Calculated properties

compound  theory  ΔHr(T = 298 K) [kJ/mol]
gas-phase formation of Al(C₂H₅)₂(PH₂) and C₂H₆ from Al(C₂H₅)₃ and PH₃ by protonolysis  PBE0-D3(BJ)//ωB97X-D3(BJ)  -67.7